Simulation summary

DD-PBE0 on HSE06 geometries gives a fluorine dopant on an oxygen site next to a germanium dopant on a zirconium site in baddeleyite (O2Zr) (charge 0, spin 1/2, on the O site with 3 Zr at a mean 2.09 Å, about C1 symmetry, nucleus: F with 2 Zr at 2.10 to 2.22 Å, part of the defect, 2.48 Å from the atom with the most spin) (remark: this charge is never the stable one) a ¹⁹F isotropic hfc constant of 291 MHz, an anisotropic hf coupling A_aniso of ¹⁹F (A∥ = A_iso + 2A_aniso) of 41.8 MHz and a site spin magnetisation (Voronoi-cell integration) of 0.041 electrons.
r2SCAN on HSE06 geometries gives a cadmium dopant on a gallium site next to a fluorine dopant on a nitrogen site in wurtzite GaN (P6_3mc) (charge 0, spin 1/2, about C1 symmetry, nucleus: F with 2 Ga at 1.96 Å and 1 Cd at 2.36 Å, part of the defect, 2.48 Å from the atom with the most spin) (remark: this charge is never the stable one; in a test radical the isotropic part was over 25% off the all-electron value) a ¹⁹F isotropic hfc constant of 1436 MHz and an anisotropic hf coupling A_aniso of ¹⁹F (A∥ = A_iso + 2A_aniso) of 85.7 MHz.
r2SCAN on HSE06 geometries predicts that a fluorine dopant on an oxygen site next to a zirconium dopant on a hafnium site in monoclinic HfO2 (charge 0, spin 1/2, on the O site with 3 Hf at a mean 2.08 Å, about C1 symmetry, nucleus: F with 2 Hf at 2.10 to 2.25 Å and 1 Zr at 2.22 Å, part of the defect, 2.22 Å from the atom with the most spin) (remark: in a test radical the isotropic part was over 25% off the all-electron value) has a ¹⁹F isotropic hfc constant of 36.9 MHz and an anisotropic hf coupling A_aniso of ¹⁹F (A∥ = A_iso + 2A_aniso) of 24.6 MHz.
r2SCAN on HSE06 geometries predicts that a germanium vacancy next to fluorine at an interstitial site in α-Ge (at the measured lattice, charge 0, spin 1/2, about Cs symmetry, nucleus: F with 1 Ge at 1.81 Å, part of the defect, 2.8 Å from the atom with the most spin) (remark: sensitive to the k-mesh; in a test radical the isotropic part was over 25% off the all-electron value) has a ¹⁹F isotropic hfc constant of 159 MHz and an anisotropic hf coupling A_aniso of ¹⁹F (A∥ = A_iso + 2A_aniso) of 35.3 MHz.
HSE gives a fluorine dopant on an oxygen site next to a magnesium dopant on an aluminum site in corundum (Al2O3) (charge -1, spin 1/2, about C1 symmetry, nucleus: F with 1 Al at 1.73 Å and 1 Mg at 1.94 Å, part of the defect, 2.62 Å from the atom with the most spin) (remark: this charge is never the stable one; in a test radical the isotropic part was over 25% off the all-electron value) a ¹⁹F isotropic hfc constant of 1723 MHz and an anisotropic hf coupling A_aniso of ¹⁹F (A∥ = A_iso + 2A_aniso) of 140 MHz.
PBEsol on HSE06 geometries predicts that a fluorine dopant on an oxygen site next to a fluorine dopant on an oxygen site in N2OSi2 (Cmc2_1) (charge -1, spin 1/2, about Cs symmetry, nucleus: F with 2 Si at 1.91 to 1.92 Å, part of the defect, 1.91 Å from the atom with the most spin) (remark: this charge is never the stable one; in a test radical the isotropic part was over 25% off the all-electron value) has a ¹⁹F isotropic hfc constant of 394 MHz and an anisotropic hf coupling A_aniso of ¹⁹F (A∥ = A_iso + 2A_aniso) of 136 MHz.
PBEsol on HSE06 geometries gives a fluorine dopant on a carbon site next to a vanadium dopant on a silicon site in 4H-CSi (4H polytype, charge 0, spin 1, on the hexagonal site of Si and the quasi-cubic site of C, about Cs symmetry, nucleus: F with 1 Si at 1.65 Å and 1 V at 1.95 Å, part of the defect, 1.95 Å from the atom with the most spin) (remark: rough, as it's sensitive to the k-mesh; in a test radical the isotropic part was over 25% off the all-electron value) a ¹⁹F isotropic hfc constant of -20.5 MHz and an anisotropic hf coupling A_aniso of ¹⁹F (A∥ = A_iso + 2A_aniso) of 17.8 MHz.
PBEsol on HSE06 geometries gives F on O's site next to Zr on Y's site in cubic Y2O3 (Ia-3) (charge -1, spin 1/2, on the Y site with 6 O at a mean 2.28 Å, about C1 symmetry, nucleus: F with 3 Y at 2.27 to 2.38 Å, part of the defect, 2.31 Å from the atom with the most spin) (remark: in a test radical the isotropic part was over 25% off the all-electron value) a ¹⁹F isotropic hfc constant of 13.5 MHz and an anisotropic hf coupling A_aniso of ¹⁹F (A∥ = A_iso + 2A_aniso) of 2.64 MHz.
PBEsol on HSE06 geometries predicts that an aluminum dopant on a titanium site next to a fluorine dopant on an oxygen site in anatase (O2Ti) (charge +1, spin 1/2, about C1 symmetry, nucleus: F with 1 Al at 1.90 Å and 2 Ti at 2.12 to 2.29 Å, part of the defect, 2.6 Å from the atom with the most spin) (remark: a lower, rearranged state exists; in a test radical the isotropic part was over 25% off the all-electron value) has a ¹⁹F isotropic hfc constant of 11.8 MHz and an anisotropic hf coupling A_aniso of ¹⁹F (A∥ = A_iso + 2A_aniso) of 26.0 MHz.
r2SCAN on HSE06 geometries predicts that a fluorine dopant on an oxygen site next to a magnesium-site vacancy in periclase (MgO) (charge +2, spin 3/2, about C2v symmetry, nucleus: F with 5 Mg at 2.09 to 2.18 Å, part of the defect, 3.05 Å from the atom with the most spin) (remark: HSE06, which gave the structure, may spread the hole too far; in a test radical the isotropic part was over 25% off the all-electron value) has a ¹⁹F isotropic hfc constant of -4.29 MHz and an anisotropic hf coupling A_aniso of ¹⁹F (A∥ = A_iso + 2A_aniso) of -1.15 MHz.
HSE gives a fluorine dopant on an oxygen site next to hydrogen at an interstitial site in hafnon (HfO4Si) (charge +1, spin 1/2, about C1 symmetry, nucleus: F with 1 Si at 1.70 Å and 2 Hf at 2.28 to 2.60 Å, part of the defect, 2.01 Å from the atom with the most spin) (remark: this charge is never the stable one; in a test radical the isotropic part was over 25% off the all-electron value) a ¹⁹F isotropic hfc constant of 405 MHz and an anisotropic hf coupling A_aniso of ¹⁹F (A∥ = A_iso + 2A_aniso) of 115 MHz.